Simulation summary

amorphous-phase InGaZnO4, O atom (bonded to 2 In and 2 Zn; 3.19 Å from the defect) at an O vacancy (charge +2; the missing O was bonded to 1 In and 2 Ga; nearest metals Ga at 1.9 Å, Ga at 2.2 Å, In at 2.3 Å, Zn at 2.8 Å and Zn at 2.9 Å); r2SCAN (remark: not checked against measurements; a learned potential made the glass; without the cell's charged background, about 0.2 eV higher per unit of positive charge; with the core hole its sign may differ); initial-state O 1s core-level binding energy shift relative to the O average in the defect-free film -0.14 eV; O 1s binding energy shift in the initial-state approximation, relative to the same atom without the defect -0.21 eV
a-In-Zn-O (cation ratio In:Zn = 1:2), O atom (bonded to 1 In and 2 Zn; 2.60 Å from the defect) at interstitial H (charge -1; as H on metal; nearest metals Zn at 1.6 Å, In at 1.9 Å, Zn at 2.7 Å, Zn at 2.8 Å and Zn at 2.8 Å); r2SCAN (remark: not checked against measurements; a learned potential made the glass; the structure isn't a minimum in HSE06; usually not the lowest form at this charge; without the cell's charged background, about 0.2 eV higher per unit of positive charge; with the core hole its sign may differ); initial-state O 1s core-level binding energy shift relative to the O average in the defect-free film -0.56 eV; O 1s binding energy shift in the initial-state approximation, relative to the same atom without the defect -0.19 eV
amorphous In-Ga oxide (In:Ga = 1:1), O atom (bonded to 1 In and 2 Ga; 3.59 Å from the defect) at an O vacancy (charge +2; the missing O was bonded to 1 In and 2 Ga; nearest metals Ga at 1.8 Å, In at 2.3 Å, Ga at 2.7 Å, Ga at 2.8 Å and In at 3.2 Å); r2SCAN (remark: not checked against measurements; a learned potential made the glass; includes a lasting rearrangement of the glass; without the cell's charged background, about 0.2 eV higher per unit of positive charge; with the core hole its sign may differ); initial-state O 1s core-level binding energy shift relative to the O average in the defect-free film -0.79 eV; O 1s binding energy shift in the initial-state approximation, relative to the same atom without the defect -0.29 eV
In-Ga-Zn oxide (amorphous, 2:1:1 metal atomic ratio), O atom (bonded to 2 In and 1 Zn; 3.15 Å from the defect) at an O vacancy (charge 0; the missing O was bonded to 3 In and 1 Zn; nearest metals Zn at 1.7 Å, In at 1.8 Å, In at 2.2 Å, In at 2.6 Å and Zn at 3.5 Å); r2SCAN (remark: not checked against measurements; a learned potential made the glass; with the core hole its sign may differ); initial-state O 1s core-level binding energy shift relative to the O average in the defect-free film -0.02 eV; O 1s binding energy shift in the initial-state approximation, relative to the same atom without the defect 0.19 eV